Calculated properties

At the DD-PBE0 on HSE06 geometries level, the fluorine–germanium complex (F_O–Ge_Si) in quartz (silica) [P3_221] (charge state 0, total spin 1/2, approximate point group C1) shows a total net spin on fluorine atoms of 0.00 electrons, a total net spin on germanium atoms of 0.56 electrons, a total net spin on oxygen atoms of 0.43 electrons and a total net spin on silicon atoms of 0.01 electrons.